{"formula": "bare CoSi2(111), ending in a Si-Co-Si trilayer", "case": "surface Si atom (bonded to 3 Co and 2 Si, and to Cl of the adsorbate; level with the adsorbate-free surface's top heavy atom) beside reacted SOCl2 (split into OS (on Co and Si) and 2 × Cl (on Co and Si)), coverage 0.91 per nm²", "xc": "r²SCAN ΔSCF on r²SCAN+rVV10 geometries", "remark": "its lab check passed, but had no case like this; other products may be lower", "binding energy Eb of the silicon 2p3/2 level with respect to the Fermi energy after calibration to one experimental line [eV]": 99.45, "ΔBE(Si 2p3/2) vs. the substrate peak [eV]": 0.06, "Si 2p3/2 BE shift from the substrate line (initial-state part only) [eV]": 0.18, "relaxation contribution to the Si 2p3/2 chemical shift with respect to the substrate peak [eV]": -0.12}
{"formula": "α-cristobalite SiO2(101) with 4.9 single silanols per nm²", "case": "Si atom (in F2Si; bonded to 2 F, and to O and Si of the surface) of reacted SiF2 (turned into F2HOSi (with OH from the slab, on Si)), coverage 0.61 per nm²", "xc": "PBEsol ΔSCF on r²SCAN+rVV10 geometries", "remark": "its lab check passed, but had no case like this; other products may be lower", "silicon 2p3/2 ionisation energy referred to the adsorbate-free surface's vacuum level after calibration against a single measured line [eV]": 108.42, "ΔBE(Si 2p3/2) vs. the substrate peak [eV]": 0.02}
{"formula": "bare Si(100) slab with p(2×2) dimer buckling", "case": "surface Si atom (bonded to 3 Si, and to Al of the adsorbate; 0.3 Å below the adsorbate-free surface's top heavy atom) beside reacted AlMeCl2 (split into AlCl2 (on Si) and CH3 (on Si)), adsorption density 0.85 nm⁻²", "xc": "HSE06 ΔSCF on r²SCAN+rVV10 geometries", "remark": "its lab check passed, but had no case like this; other products may be lower", "silicon 2p3/2 ionisation energy referred to the adsorbate-free surface's vacuum level after calibration against a single measured line [eV]": 104.45, "ΔBE(Si 2p3/2) vs. the substrate peak [eV]": 0.16}
{"formula": "clean β-Si3N4(0001) surface", "case": "surface Si atom (bonded to 3 N, and to N of the adsorbate; 0.3 Å below the adsorbate-free surface's top heavy atom) beside intact adsorbed aniline, adsorption density 0.67 nm⁻²", "xc": "HSE06 ΔSCF on r²SCAN+rVV10 geometries", "remark": "its lab check passed, but had no case like this; the surface is metastable, as it has a lower form", "silicon 2p3/2 ionisation energy referred to the adsorbate-free surface's vacuum level after calibration against a single measured line [eV]": 106.96, "ΔBE(Si 2p3/2) vs. the substrate peak [eV]": 0.15}